DFT results

According to DFT-r2SCAN, tetragonal ZnBeO$_{2}$ (P4$_{1}$2$_{1}$2) has an enthalpy of formation of -2.25 eV per atom.